DFT results

Within HSE, C10H28Co2N2O18 (P-1) is found to have a size of the largest magnetic moment inside any cobalt atomic sphere of 2.63 μB.